Simulation summary

The N_O–Vac_Al pair in α-Al₂O₃ (charge -1, spin 1/2, about C1 symmetry, nucleus: Al with 5 O at 1.82 to 2.02 Å and 1 N at 2.00 Å, 2.0 Å from the atom with the most spin) was studied in r2SCAN on HSE06 geometries, where its quadrupole coupling eQVzz/h of ²⁷Al equals 3.19 MHz and its net spin on the atom (in its Voronoi cell) equals -0.002 electrons.
Within r2SCAN ΔSCF on r2SCAN+rVV10 geometries, an S atom (bonded to 2 H, and to Ir of the surface) of intact adsorbed H2S on bare Ir(111) surface (areal coverage of 0.98 per square nanometer) (remark: not checked against measurements; at best metastable, as a reacted form is lower) is found to have a core-level S 2p3/2 binding-energy shift (relative to S bonded to 2 H in gaseous H2S, after adding the adsorbate-free surface's work function) of -0.69 eV, an initial-state part of the S 2p3/2 shift (relative to S bonded to 2 H in gaseous H2S, after adding the adsorbate-free surface's work function) of 2.80 eV and a final-state (screening) part of the S 2p3/2 shift (relative to S bonded to 2 H in gaseous H2S, after adding the adsorbate-free surface's work function) of -3.49 eV.
Within ωB97M-V//ωB97X-D3(BJ), gaseous MoCl3(NEtMe) (name: trichloro(ethylmethylamido)molybdenum) is found to have a ground-state spin multiplicity of 3.
Within harmonic transition-state theory on rev-vdW-DF2, Al(C₂H₅)₃F* → Al(C₂H₅)₂F* + C₂H₅* on Al-terminated RuAl(100) (remark: this method missed its lab check on barriers; no saddle, as the path falls straight to the products) is found to have a log10 of the forward rate constant in s⁻¹ (200 °C) of 10.4, a log10 of the forward rate constant in s⁻¹ (300 °C) of 10.3, a log10 of the forward rate constant in s⁻¹ (400 °C) of 10.2 and a log10 of the backward rate constant in s⁻¹ (300 °C, per site at unit coverages) of 7.5.
Within r2SCAN+rVV10, the reaction MoCl5 → MoCl4* + Cl* at a full inhibitor layer of butylphosphonic acid (bound by BuPO3H2 + OH* → PC4H10O3* + H2O; 1.4 per nm²) on model native oxide of W: a-WO₃, 4.1 OH nm⁻² (supercell area of 1.46 nm²) (remark: not checked against measurements; in the adsorbed product the ligand only bridges to the surface; one patch of a glass that a learned potential made) is found to have a reaction energy (from the separated reactants to the adsorbed products) of -0.69 eV.
A Ga atom (bonded to 4 O; 3.38 Å from the defect) at interstitial H (charge -1; as H on metal; nearest metals Zn at 1.7 Å, Zn at 1.8 Å, Ga at 2.5 Å, Zn at 3.1 Å and Ga at 3.3 Å) in amorphous Ga-Zn oxide (Ga:Zn = 1:1) was studied in HSE06 on r2SCAN geometries (remark: such values missed their lab check; a learned potential made the glass; usually not the lowest form at this charge), where its quadrupole coupling C_Q of ⁷¹Ga equals -17.6 MHz.
An H atom (neighbours Zn at 1.80 Å (which has 3 O), In at 1.87 Å (4 O); nearest O at 2.79 and 2.91 Å) at an O vacancy holding one H (charge 0; as H on metal; the missing O was bonded to 2 In and 1 Zn; nearest metals Zn at 1.9 Å, In at 2.2 Å, In at 2.2 Å, In at 3.2 Å and Zn at 3.2 Å) in amorphous InGaZnO4 of low density (5.53 g/cm³) was studied in r2SCAN meta-GGA (remark: a learned potential made the glass; it may ionize in a larger cell; this form is never the stable one in HSE06), where its net s spin on the atom (in its PAW sphere) equals 0.010 electrons.
Within r2SCAN + Landauer transport, the Ag-decorated Σ5(001) twist GB in fcc-Cu (taking the place of copper atoms, 1.56 solute atoms per square nanometre) (remark: this method missed its lab check on pure metals' clean boundaries; may not be converged) is found to have a specific resistance added to the clean boundary's of 0.002 fΩ m², a specific resistance of 0.160 fΩ m², a mean electron reflection probability of 15.1 % and a Landauer conductance per area of 0.9403 ×10¹⁵ S/m².
Within HSE06 on r2SCAN+rVV10 geometries, Pca2_1 ZrO₂:(Y,Ce) with 6.25% Y and 3.12% Ce on the cation sublattice and 1.56% charge-compensating V_O on the O sublattice (zero external stress, random alloy modelled by one Zr₂₉Y₂CeO₆₃ SQS) (remark: not checked against measurements) is found to have a calculated band gap (counting any defect levels) of 3.58 eV.
Within r2SCAN+rVV10, a 3-atom Au cluster on Ru(0001), with a full layer of H in fcc hollows (lowest-energy flat-lying configuration) is found to have a shortest Au-Au distance within the cluster of 2.70 Å, a shortest distance to a surface H atom of 1.96 Å, a net Bader charge on the cluster of -0.20 e, a net Hirshfeld spin moment on the cluster of 0.0 μB and an adhesion energy against the free cluster frozen in this shape (positive if bound) of 4.44 eV.
the gas-phase electron-impact dissociative ionization NbO(OH) + e⁻ → O⁺ + Nb(OH) + 2e⁻ was studied in B2GP-PLYP-D3(BJ)//ωB97X-D3(BJ) (remark: not checked against measurements), where its thermochemical threshold energy at 0 K equals 21.35 eV.
The reaction La-O + HF → La-F + H-O of one molecule with one La-O bond in La₂Si₂O₇ glass (at one 2.36 Å bond picked for a low transition state and for a low product, with the attacked La bonded to 7 O, and the leaving O to 3 La at angles of 109° and 110° to the bond, in the product) was studied in r2SCAN+rVV10 (remark: a learned potential made the glass; other bonds change too; the molecule falls apart with no barrier; the attacked bond doesn't fully break), where its Bader charge of the attacked La equals 2.25 e, its Bader charge of the leaving O equals -1.36 e, its Bader charge of the molecule's F equals -0.82 e and its Bader charge of the transferred H equals 0.62 e.
gaseous Ni(C2H4)(CO)3 (name: tricarbonyl(ethylene)nickel) was studied in r2SCAN-D4//ωB97X-D3(BJ) (remark: not checked against measurements; the double hybrid and the other functionals disagree), where its vertical ionization energy equals 8.31 eV and its adiabatic ionization energy equals 8.20 eV.
Within harmonic transition-state theory on r2SCAN+rVV10//rev-vdW-DF2, the reaction Si2* → 2 Si* on Si-terminated CoSi2(111) (remark: the same calculation in rev-vdW-DF2 missed its lab check on barriers) is found to have a log10 of the forward rate constant in s⁻¹ (200 °C) of 9.7, a log10 of the forward rate constant in s⁻¹ (300 °C) of 10.2, a log10 of the forward rate constant in s⁻¹ (400 °C) of 10.6 and a log10 of the backward rate constant in s⁻¹ (300 °C, per site at unit coverages) of 6.3.
The Hᵢ–Nᵢ pair in monoclinic HfO₂ (P2₁/c) (charge +1, spin 1/2, about C1 symmetry, nucleus: N with 1 H at 1.05 Å, 1 O at 1.35 Å and 4 Hf at 2.18 to 2.83 Å, part of the defect and with the most spin) was studied in HSE06 hybrid DFT (remark: this charge is never the stable one), where its isotropic ¹⁴N hyperfine coupling a equals 31.6 MHz, its axial ¹⁴N hyperfine coupling b (A∥ = a + 2b) equals 38.5 MHz, its net spin on the atom (in its Voronoi cell) equals 0.629 electrons, its net s spin on the atom (in its PAW sphere) equals 0.020 electrons and its net p spin on the atom (in its PAW sphere) equals 0.480 electrons.
Within LAK on r2SCAN geometries, an O atom (bonded to 4 Zn; 2.66 Å from the defect) at interstitial H (charge -1; as H on metal; nearest metals Zn at 1.7 Å, In at 1.9 Å, Zn at 2.6 Å, Zn at 2.8 Å and Zn at 3.2 Å) in amorphous In-Zn-O with In:Zn = 1:3 (remark: such values missed their lab check; a learned potential made the glass; usually not the lowest form at this charge) is found to have a quadrupole coupling C_Q of ¹⁷O of 3.05 MHz.
Within PBE0-D3(BJ)//ωB97X-D3(BJ), gaseous Ta(OEt) (name: ethoxotantalum) (remark: not checked against measurements; an electronic state is unsure) is found to have a vertical electron affinity of 0.33 eV.
Within PBE0-D3(BJ)//ωB97X-D3(BJ), the gas-phase dissociation MoH2F3 → MoHF3 + H (remark: not checked against measurements) is found to have a bond dissociation energy at 0 K of 1.67 eV.
Within HISS, O vacancy in amorphous In–Ga–Zn–O with a cation ratio In:Ga:Zn of 2:1:3 (E_F at the CBM, referenced to ½O₂) (remark: a learned potential made the glass; not checked against measurements) is found to have a standard deviation over sites of the formation energy (charge +2) of 0.70 eV.
Within HSE06 on r2SCAN+rVV10 geometries, Si impurity replacing Hf at the 180° DW on (010) in the polar o-phase (Pca2_1) of Hf₀.₅Zr₀.₅O₂ (with the tetragonal pattern kept and the polar layers in register, cations ordered in planes that alternate along c, at +1% biaxial strain across the polar axis, charge 0, defect at (0, 0, 0) of the non-polar parent's cell, one defect per 53 Å² of wall, wall moving with oxygen staying in its cation tetrahedron) (remark: not checked against measurements) is found to have a barrier for the same area of wall without the defect of 0.206 eV.
Within r2SCAN+rVV10//rev-vdW-DF2, the loss of one H atom from adsorbed CHCHCO to the Co(0001) surface, leaving CCHCO* and H* (remark: the same calculation in rev-vdW-DF2 missed its lab check) is found to have an activation barrier from the adsorbed reactant of 0.78 eV.
The point defect Sc_Ga in β-Ga₂O₃ (uncharged, at the octahedral gallium position) was studied in r2SCAN meta-GGA, where its displacement of Sc from the lattice site equals 0.05 Å.
Within PBE0-D3(BJ) on r2SCAN+rVV10 geometries, one Ne atom in hydrogenated amorphous carbon with 36 atomic percent hydrogen (simulated as C₉₆H₅₄) (site of lowest insertion energy in one supercell, nearest atom of the unperturbed glass 2.42 Å from its center, tightest contact Ne–H 2.48 Å) (remark: not checked against measurements; the glass is a bond-switching model) is found to have a solution energy (from the free gas, negative if bound) of -0.04 eV.
substitutional Al on the Rh site at the 52.2° Σ75 (3 -4 0)/(2 -11 10) asymmetric grain boundary in CsCl-type RhAl (antisite coverage 1.5 atoms/nm², most stable arrangement identified) was studied in r2SCAN + Landauer transport (remark: this method missed its lab check on pure metals' clean boundaries; includes any change in the boundary's own structure; a lower structure may exist; may not be converged), where its specific resistance added to the clean boundary's equals -1.36 fΩ m².
gaseous BMe(OH2) (name: aqua(methyl)boron) was studied in ωB97M-V//ωB97X-D3(BJ), where its ground-state spin multiplicity equals 1.
The O_As–Vac_Ga pair in zincblende GaAs (F-43m) (charge 0, spin 1, about Cs symmetry, nucleus: As with 4 Ga at 2.45 to 2.47 Å, 4.09 Å from the atom with the most spin, mean of 2 alike) was studied in PBEsol on HSE06 geometries, where its quadrupole coupling eQVzz/h of ⁷⁵As equals 6.76 MHz and its net spin on the atom (in its Voronoi cell) equals 0.038 electrons.
the Si₃H₈/HfSi(210) adsorption system (Si-terminated surface, crystal axes chosen so that b < c < a) was studied in rev-vdW-DF2 (remark: this method missed its lab check on binding energies; an adsorbate has partly split), where its harmonic free energy of adsorption at 10 Pa (200 °C) equals -1.07 eV, its harmonic free energy of adsorption at 10 Pa (300 °C) equals -0.75 eV and its harmonic free energy of adsorption at 10 Pa (400 °C) equals -0.44 eV.
the surface step SiIOC(CH₃)(CHC(CH₃)(O))* → acac* + SiI* on the Ni/Si-terminated NiSi(111) surface (acac: acetylacetonate) was studied in harmonic transition-state theory on r2SCAN+rVV10//rev-vdW-DF2 (remark: the same calculation in rev-vdW-DF2 missed its lab check on barriers; the barrier may be too low, as DFT didn't follow the whole path), where its log10 of the forward rate constant in s⁻¹ (200 °C) equals 7.4, its log10 of the forward rate constant in s⁻¹ (300 °C) equals 8.6, its log10 of the forward rate constant in s⁻¹ (400 °C) equals 9.4 and its log10 of the backward rate constant in s⁻¹ (300 °C, per site at unit coverages) equals 1.1.
Within r2SCAN on HSE06 geometries, the point defect Cᵢ in beta-Si₃N₄ (charge -1, spin 1/2, about Cs symmetry, nucleus: N with 1 C at 1.47 Å and 1 Si at 1.90 Å, part of the defect and with the most spin) is found to have a quadrupole coupling eQVzz/h of ¹⁴N of -5.20 MHz and a net spin on the atom (in its Voronoi cell) of 0.795 electrons.
Within r2SCAN with HSE06 band edges, the point defect Ce_Sn in rutile SnO₂ (chemical potentials referenced to the elemental phases) (remark: not checked against measurements) is found to have a formation energy with Fermi level in mid gap of -4.08 eV and a most stable charge with Fermi level in mid gap of 0.00 e.
Within r2SCAN + T-matrix and Boltzmann transport, the point defect Sb_B in zincblende BP (F-43m) (neutral charge state) (remark: this method missed its lab check; rough, as its electronic state depends on the k-points) is found to have a threshold defect concentration (lowering the lattice thermal conductivity at 300 K by 10%) of 1.9e+18 cm⁻³ and a threshold defect concentration (lowering the lattice thermal conductivity at 300 K by 50%) of 2.8e+19 cm⁻³.
Within r2SCAN meta-GGA, Co on Si's site in 3C-SiC (F-43m) (in its lowest form at each charge) (remark: not checked against measurements) is found to have a transition level above valence band (+1/0) of 0.92 eV, a pressure coefficient of the transition level's height above the valence band (+1/0) of 7 meV/GPa and a pressure coefficient of the transition level's depth below the conduction band (+1/0) of -10 meV/GPa.